Computed values

[r2SCAN+U] Ce2UO5 [R-3m, #166]: ΔHf = -3.73 eV per atom
[GGA-PBE] SmRh [Pnma]: ΔHf = -0.69 eV per atom